Computed values

Within SevenNet-l3i5+D3(BJ) (machine-learned potential), As substituting for S (site 5 of 7) in HfSn3S7Se (space group Cm) (1 in 14) is found to have an energy of substitution of 1.66 eV.